* Si(001)–SiO2 interface, added Al atom (bonded to 3 O at 1.67 to 1.69 Å; 3.2 Å into the amorphous SiO2 from the interface) at a Si dangling bond (backed by three O) with Al in place of the Si (charge 0; 3.2 Å into the amorphous SiO2 from the interface) in a stack: DFT-HSE06 (remark: one small model of the interface) intrinsic-atomic-orbital (IAO) charge of Al (ground state) 1.50 e
* non-crystalline Al2O3 layer over a non-crystalline SiO2 underlayer, Al atom (bonded to 1 H at 1.68 Å and 4 O at 1.78 to 1.96 Å; bonded to the added H; 1.6 Å into the amorphous Al2O3 from the interface) at interstitial H (charge -1; 2.2 Å into the amorphous Al2O3 from the interface) in a stack: DFT-HSE06 (remark: one small model of the interface; includes a wider rearrangement of the stack) intrinsic-atomic-orbital (IAO) charge of Al (ground state) 1.22 e